We ran the study of adsorption in HSE06 (starting from r2SCAN's structures) on a (10-11) slab of La2Pd5Au12 (space group R-3m) and found that its hydrogen adsorption energy calculated with the HSE06 hybrid functional is -0.382 eV, its CO adsorption energy (HSE06) is -1.30 eV and its HSE06 adsorption energy difference E_ads(H) − E_ads(CO) is 0.92 eV.
We ran r²SCAN on BaSnS3 (space group Pnma) and found that its formation enthalpy is -1.3 eV per atom.
When a (133) slab of PaZrCo (space group Fddd) (spin polarisation off) is calculated with r²SCAN, the surface energy per unit area is 1.7 J/m2.
We ran r2SCAN+rVV10 on Sc3SnN2 (space group P63/mmc) and found that its bulk modulus B is 142 GPa.
We ran r²SCAN on Mn6Ga2N (space group P4/mmm) and found that its formation enthalpy is -0.3 eV per atom.
We ran r2SCAN+rVV10 on Sr4Zr3TiO12 (space group P-1) (remark: or more) and found that its electron effective mass in the heaviest direction is 50 mₑ.
When the (101) surface of Nb2Al (space group P42/mnm) is calculated with r²SCAN, the surface energy per unit area is 2.4 J/m2.
When Zn2Si2As3P (space group C2) is calculated with r2SCAN+rVV10, the theoretical density is 4.47 g/cc, the E_hull (compound itself excluded from the hull) is 3 meV per atom and the cohesive energy is 3.51 eV per atom.
We ran HSE06+D3 on Ag2HgGeSe3S (space group Cm) and found that its net magnetic moment μ is 0.0 μB per atom.
When the (111) surface of Hf2NiP (space group P21/m) (no spin) is calculated with r²SCAN, the workfunction is 3.9 eV.
When a (010) slab of CuGa2AsSe2 (space group Cm) (slab: large) is calculated with r²SCAN, the oxygen adsorption energy calculated with the r²SCAN functional is 1.191 eV, the energy of adsorption of OOH (r²SCAN meta-GGA) is 3.45 eV and the r2SCAN adsorption energy of O relative to that of OOH is -2.26 eV.
We ran r²SCAN on a Si interstitial (Si_i) in La4Pd3Sn (space group Pmm2) (remark: with one Pd atom pushed out of its site) and found that its relaxation volume Ω_rel of an interstitial silicon atom is 21.1 Å^3.
When B20 NiSi (space group P213) is calculated with r²SCAN, the modulus of rigidity (G) is 46 GPa and the Young's modulus of elasticity is 128 GPa. When NiSi (Pnma) is measured, the Young's modulus is 132 GPa (average for polycrystalline thin film).
When M'-type LuTaO4 is calculated with r²SCAN, the surface V_O formation energy is 6.91 eV.
When interstitial Co in Zn2TaN3 (space group Cmc21) is calculated with the study of a defect (r2SCAN, against HSE06's band edges), the defect formation energy for a midgap Fermi level, minimized over the allowed atomic chemical potentials is 3.16 eV and the interstitial formation energy at mid-gap (elemental reference) is 2.51 eV.
When Zn3BeS4 (space group R3m) is calculated with r²SCAN, the modulus of rigidity (G) is 40 GPa and the Young's modulus of elasticity is 102 GPa.
We ran r2SCAN+rVV10 on Bi2Ge3Se6 (space group R3m) and found that its atomic volume is 26 Å³ per atom.
When a (001) slab of YMn2Si2 (space group I4/mmm) is calculated with r²SCAN, the surface energy per unit area is 1.9 J/m2.
We ran r2SCAN+rVV10 on a (10-14) slab of RbPdCd3 (space group R-3m) and found that its workfunction is 3.1 eV.
When Bi8NiAl7(BO3)16 (space group C2) is calculated with r²SCAN (remark: the magnetic order is undecided), the net magnetic moment μ is 0.0 μB per atom.
When Sc3FeGe3 (space group C2/m) is calculated with r²SCAN, the computed E_gap is 0.0 eV.
We ran r2SCAN+rVV10 on Ga2AlTe3 (space group C2/m) and found that its atomic volume is 31 Å³ per atom.
When Y3ZrO6 (space group R-3) is calculated with r2SCAN+rVV10, the formation enthalpy is -3.7 eV per atom.
We ran r2SCANh on LaBi7In8O24 (space group P1) and found that its formation enthalpy is -1.7 eV per atom.